RPBE//rev-vdW-DF2 gives breakdown of Ru(C₂H₅)(CO)₂ already adsorbed on ruthenium (0001) into Ru(CO)₂* and C₂H₅* (remark: this method puts whole depositions too far uphill) a reaction energy (each species adsorbed separately) of 0.50 eV.
transition-state theory on optB88-vdW//r2SCAN+rVV10 gives benzenethiol adsorbed on amorphous SiO₂ with 4.1 OH/nm² (at a gas pressure of 10 Pa, in a 1.45 nm² simulation cell) (remark: not checked against measurements; one patch of a glass that a learned potential made; the slab has a lower form) a log10 of the equilibrium fractional coverage by the intact molecule, ignoring reactions (250 °C) of -3.0.